DFT results

When the reaction O-H* + Ru(tmm)(CO)3 → O-Ru(CO)3(tmm·H)* (Ru(tmm)(CO)3 = tricarbonyl(trimethylenemethane)ruthenium) on β-Si3N4(0001) with 6.0 OH and 6.0 NH per nm² (1.50 nm² cell) is calculated with HSE06-D3(BJ)//r2SCAN+rVV10 (remark: not checked against measurements; the slab has a lower form), the reaction energy with the products still adsorbed, referenced to the separated reactants is -0.53 eV.
We ran r2SCAN + spin-orbit coupling + Boltzmann transport with a constant mean free path on La2InGe2 [P4/mbm] (r2SCAN structure) (remark: the same calculation in r2SCAN missed its lab check; the mean Hall coefficient's sign depends on the scattering that is assumed; so anisotropic that a polycrystal's value can lie far from the mean) and found that its normal Hall coefficient at 295 K (low field along a, negative for n-type conduction) is -2.01 ×10⁻¹⁰ m³/C, its low-field ordinary R_H (295 K, H ∥ c) is 7.51 ×10⁻¹⁰ m³/C and its 295 K ordinary Hall coeff. (low field, avg. over directions, − for electrons, + for holes) is 1.17 ×10⁻¹⁰ m³/C.
We ran rev-vdW-DF2//r2SCAN+rVV10 on tetrakis(dimethylamido)hafnium adsorbed on a full inhibitor layer of acetylacetone (enol) (bound by Hacac → C5H7O2* + ½ H2; 2.7 per nm²), less one molecule per cell, on bare Cu(111) (1.48 nm² cell) (remark: not checked against measurements; the inhibitors move aside, over an unknown barrier) and found that its molecular ΔE_ads (negative for binding) is -0.79 eV.
When thermal ALD of molybdenum by successive exposures of Mo(110) to bis(ethylcyclopentadienyl)molybdenum dihydride and CH₃CH₂OH (doses: 10 Pa for 2 s then 100 Pa for 10 s, with 5 s purges) is calculated with a mean-field microkinetic model on RPBE//rev-vdW-DF2 (worse than guessing on published processes) (remark: this model missed its lab check; the precursor already loosens a ligand as it lands; the model has no sink for the precursor's carbon, so any that stays limits growth; no growth of Mo, with solid C favoured; that may be false, as this functional puts deposition too far uphill; the precursor alone deposits more if its residues can form a compound), the net growth per cycle (GPC) of Mo at 300 °C is 0.00 atoms/nm² and the net growth per cycle (GPC) of Mo at 400 °C is 0.00 atoms/nm².
When an N atom (bonded to 2 H, and to Ti of the surface) of intact adsorbed NH2 on bare TiN(100) (coverage 0.86 per nm²) is calculated with r2SCAN ΔSCF on r2SCAN+rVV10 geometries (remark: its lab check passed, but had no case like this; the hole is probably overscreened in this small cell), the N 1s binding energy (referenced to the Fermi level, calibrated to one measured line) is 397.68 eV, the ΔBE(N 1s) vs. the substrate peak is 0.46 eV and the final-state contribution to the N 1s core-level shift relative to the substrate peak is 1.33 eV.
We ran r2SCAN+rVV10 on monoclinic (P21/c) HfO2 with La on 12.5% of the cation sites, Ge on 6.25% of the cation sites and compensating vacancies on 3.12% of the O sites (stress-free, one quasi-random Hf26La4Ge2O62 cell) (remark: not checked against measurements; the monoclinic phase is strongly distorted) and found that its polycrystalline bulk modulus in the Hill approximation is 171 GPa and its modulus of rigidity (Hill average) is 81 GPa.
We ran r2SCAN + spin-orbit coupling on Pt₃Ge [I4/mcm] (r2SCAN structure) (remark: the lattice has imaginary phonons at 295 K in one or more functionals) and found that its ballistic conductance per unit area across the (001) plane is 0.0990 ×10¹⁵ S/m², its ballistic conductance per unit area across the (100) plane is 0.0909 ×10¹⁵ S/m², its ballistic conductance per unit area across the (110) plane is 0.0838 ×10¹⁵ S/m², its ballistic conductance per unit area across the (101) plane is 0.0925 ×10¹⁵ S/m² and its ballistic conductance per unit area across the (111) plane is 0.0895 ×10¹⁵ S/m².
When W on In's site in bixbyite In2O3 [Ia-3] (in its lowest form at each charge) is calculated with r²SCAN (remark: not checked against measurements), the minimum principal component of the elastic dipole tensor, charge state +3, Fermi level at the valence band maximum (positive for expansion) is 0.8 eV, the median eigenvalue of P_ij for q = +3 and E_F = E_v (positive = lattice expansion) is 1.4 eV and the largest elastic dipole eigenvalue at charge +3, Fermi energy at the valence-band maximum (positive if the lattice expands) is 1.9 eV.
We ran LAK on r2SCAN geometries on an O atom (bonded to 3 Ga; 3.88 Å from the defect) at interstitial H (charge +1; as a hydroxyl; nearest metals Ga at 2.4 Å, Ga at 2.4 Å, In at 2.9 Å, In at 3.1 Å and Ga at 3.1 Å) in amorphous InGaZnO_x (In/Ga/Zn molar ratio 2/2/1) (remark: such values missed their lab check; a learned potential made the glass) and found that its C_Q(¹⁷O) is 5.54 MHz.
We ran rev-vdW-DF2//r2SCAN+rVV10 on the etch reaction CoCl2(s) + 2 HI(g) → CoI2(g) + 2 HCl(g) of bulk CoCl2 [R-3m] (remark: only r2SCAN+rVV10 has a lab check's verdict) and found that its overall reaction energy, normalized per atom removed is 1.48 eV.
When Cr in an interstitial position (Crᵢ) in 3R-molybdenum(IV) sulfide is calculated with DD-RSH-CAM (remark: a lower state may be missing; a less sure level; this method missed its lab check on levels), the ZPL of the conduction-band-to-defect transition (initial charge state +2) is 0.86 eV, the Franck-Condon shift d_FC for capture of an electron by a center of charge +2 is 0.04 eV, the peak photon energy emitted if electron capture by the +2 charge state is radiative is 0.82 eV and the 300 K emission peak width (FWHM) for capture of a CBM electron by the +2 charge state is 0.11 eV.
When the reaction Si-CH3 + HCl → Si-Cl + CH4 of one molecule with one Si-CH3 bond in hydrogenated amorphous silicon-carbon alloy (a-SiC:H) with 42 at.% H (model composition Si₄₀C₄₄H₆₀) (at one 1.89 Å bond picked as typical, with the attacked Si bonded to 3 C and 1 Si, and the leaving C to 3 H and 1 Si at angles of 107°, 107° and 119° to the bond) is calculated with r2SCAN+rVV10 (remark: not checked against measurements; the glass is a bond-switching model), the encounter complex energy relative to the infinitely separated molecule and glass is -0.53 eV.